First-principles data

GeHf6Sn2 (P-62m) was studied in SevenNet-0 (machine-learned potential), where its arithmetic mean of the Voigt and Reuss shear moduli equals 22.65 GPa, its VRH Young's modulus equals 63.70 GPa, its C11 equals 154.6 GPa, its C12 equals 110.1 GPa, its C13 equals 101.0 GPa and its C33 equals 112.5 GPa.
Al5Ti6W (Cmmm) was studied in EAM (force field) (remark: doubtful: it relaxed to a cell whose proportions differ from the given one's by over 8%), where its arithmetic mean of the Voigt and Reuss shear moduli equals 21.75 GPa, its VRH Young's modulus equals 58.81 GPa, its Poisson's ratio νH in the Hill approximation equals 0.352, its vL (polycrystal) equals 4.462 km s⁻¹, its polycrystalline shear wave velocity equals 2.134 km s⁻¹ and its Debye temperature from elastic constants equals 274.9 K.